Simulation summary

Crystal; Space group; System; Method; Remark; Result
orthorhombic (Pca2_1) Hf0.5Zr0.5O2(001) ferroelectric capacitor with Ti-terminated TiN(111) electrodes at zero bias; -; 8 cation planes thick, ordered alloy, rock-salt TiN strained to fit the film, abrupt single-domain model, polarization counted from cubic fluorite, with Zr in place of all the outermost cations at its top interface, polarized away from the top interface, at the interface that the polarization points away from; r²SCAN+rVV10; "not checked against measurements; the film became distorted at an interface"; "area-normalised count of contacts from film oxygen to electrode titanium 22.7 per nm²; shortest O(film)–Ti(electrode) distance 2.09 Å; average O(film)–Ti(electrode) contact distance 2.15 Å; area-normalised count of contacts from film zirconium to electrode titanium 26.5 per nm²; shortest Zr(film)–Ti(electrode) distance 2.89 Å; average Zr(film)–Ti(electrode) contact distance 3.43 Å"
amorphous Ga-Zn oxide (Ga:Zn = 1:1); -; "Zn atom (bonded to 4 O; 3.98 Å from the defect) at interstitial H (charge -1; as H on metal; nearest metals Zn at 1.7 Å, Zn at 1.7 Å, Zn at 2.8 Å, Zn at 3.1 Å and Ga at 3.2 Å)"; LAK on r²SCAN geometries; "such values missed their lab check; a learned potential made the glass; usually not the lowest form at this charge; the sign means little, as η is near 1"; C_Q(⁶⁷Zn) 18.2 MHz
elementary step AlI3* → AlI2* + I* on Al3Sc(111) (Al/Sc termination) precovered with 3.0 cyclopentadienyl (Cp) per nm²; -; in-plane cell area 2.03 nm²; rev-vdW-DF2; "this method missed its lab check on clean surfaces' barriers; may include a further rebuilding of the surface; any barrier to entering the layer is left out"; apparent activation barrier, referenced to the gas-phase reactant -0.61 eV
amorphous InGaZnO4 (cooled at 3 K/ps); -; O atom (bonded to 2 Ga and 2 Zn at 1.84 to 2.14 Å), defect-free, quenched sample 6; LAK on r²SCAN geometries; "such values missed their lab check; a learned potential made the glass; the sign means little, as η is near 1"; nuclear quadrupole coupling constant C_Q of ¹⁷O -1.85 MHz
amorphous ternary oxide containing indium and zinc in a mole ratio of 1 to 2; -; "O atom (bonded to 3 In; 3.25 Å from the defect) at interstitial H (charge -1; as a hydroxyl; nearest metals In at 2.5 Å, In at 2.6 Å, In at 2.8 Å, In at 2.9 Å and In at 3.3 Å)"; r2SCAN meta-GGA; "such values missed their lab check; a learned potential made the glass; metals trap two of the electrons, and in HSE06 such forms are almost never as stable as charge +1; includes a lasting rearrangement of the glass"; "nuclear quadrupole coupling constant C_Q of ¹⁷O 4.95 MHz; asymmetry ηQ of the quadrupole coupling tensor 0.23"
InF3(01-12) surface; -; ligand transfer F* + AlCl2(CH3) → Cl* + AlFCl(CH3), which hands Cl to a top In atom (originally bonded to 6 F), surface area of 1.17 nm² per cell; RPBE//r²SCAN+rVV10; not checked against measurements; ΔE_ads before reaction (negative if bound) -1.06 eV
reaction 2 HfCp2Cl2(g) + 1/2 H2(g) + 2 SiH4(g) → HfSi2(s) + HfCl4(g) + 17/2 C2H2(g) + 3 CH4(g); -; -; rev-vdW-DF2; this method missed its lab check, putting depositions too far uphill; "reaction energy from total electronic energies 17.14 eV; Gibbs free energy change at 200 °C for gaseous reactants and products each at 1 bar 10.36 eV; Gibbs free energy change at 300 °C for gaseous reactants and products each at 1 bar 9.01 eV; Gibbs free energy change at 400 °C for gaseous reactants and products each at 1 bar 7.65 eV"
orthorhombic Ni2Si; Pnma; freestanding 0.92 nm (010) film, number of atomic layers N = 5; PBEsol on rescaled r²SCAN geometries; this method missed its lab check on elements' work functions; work function 5.02 eV
V substituted at the Cu position in non-crystalline Cu50Ta50; -; average over sites; RPBE on r²SCAN geometries; "not checked against measurements; a learned potential made the glass; only 2 sites gave a value"; substitution energy with bulk V and bulk Cu as reference states 0.19 eV
In2O3 (cubic, Ia-3) with a substitutional Ce content of 9.5×10²⁰/cm³ (3.12% of In lattice sites); -; neutral periodic dopants (6 O neighbours), undoped r2SCAN lattice, 2 site symmetry; r2SCAN meta-GGA; "the same calculation in HSE06 missed its lab check; another form is close in energy, and other methods may prefer it; dopant states pin the Fermi level, so the carrier count is an estimate"; [m_opt(SOC) − m_opt(no SOC)]/m_opt(no SOC) for the rigid-band pristine host with the same number of electrons 0.0 %
dissociation of adsorbed SiH4 into adsorbed SiH3 and H on Si-precovered Mo(321) (5.4 Si atoms per nm²); -; in-plane cell area 1.11 nm²; r²SCAN+rVV10//rev-vdW-DF2; the same calculation in rev-vdW-DF2 missed its lab check on clean surfaces' barriers; apparent activation barrier, referenced to the gas-phase reactant -1.76 eV
α-cristobalite SiO2(101) with a single-silanol density of 4.9 nm⁻²; -; those unreacted O-H bonds that were held in place (1 per cell) around the step O-H* + RuCpEt(CO)2 → O-Ru(C5H5)(CO)2* + C2H6, in-plane cell area of 1.6 nm²; finite-field PBEsol; "not checked against measurements; the product may have lower forms; each bond is taken as a local mode"; post-reaction IR intensity summed over their stretching modes, with the field perpendicular to the surface 1 km/mol
added boron atom in amorphous Ti42Si8N50; -; in one cell, at the most stable site, with nearby atoms N 1.50, N 1.50, Si 2.10, Ti 2.40, Ti 2.81, Ti 2.96, Ti 2.97 Å away, without zero-point energy; r2SCAN meta-GGA; "not checked against measurements; the glass itself settled at a site, which makes this unsure; a cell of the glass isn't fully settled; a learned potential made the glass"; Es at the most stable site per atom (α-rhombohedral B reference) -0.91 eV
diffusion of Pd along the Cu(111)–TaN(0001) coincidence boundary, with N-terminated WC-type TaN; -; 4:3 coincidence cell, rotation angle 30°, TaN strained by -0.6% and -0.6%; DFT (PBEsol); "the same calculation in r2SCAN missed its lab check; an idealized interface"; "Ea along [-101], with any defect formation energy included 1.69 eV; Ea along [1-21], with any defect formation energy included 1.69 eV; activation energy difference relative to bulk diffusion, along the easiest direction -0.51 eV; segregation-corrected activation energy difference, Qgb + E_seg − Q_bulk (easiest direction) -0.54 eV"
H-passivated Ge(111) surface with one H bonded to each top-layer Ge; -; "band of the antisymmetric deformation of CH3 bonded to N (mixed with the umbrella of CH3 bonded to N; 12 modes per cell) at the reacting site after the step Ge-H* + Hf(NMe2)4 → Ge-Hf(NMe2)3* + HNMe2, in-plane cell area of 1.2 nm²"; DFT (PBEsol); "not checked against measurements; the product may have lower forms"; out-of-plane IR intensity per cell 24 km/mol
rutile TiO2; -; Ga–Al complex (Ga_{Ti}–Al_{Ti}), charge -1, spin 1/2, about C1 symmetry, nucleus: Al with 6 O at 1.86 to 1.96 Å, part of the defect, 1.96 Å from the atom with the most spin; PBEsol on HSE06 geometries; this charge is never the stable one; "quadrupole coupling constant CQ(²⁷Al) -3.30 MHz; atomic spin population (Voronoi partitioning) -0.004 electrons"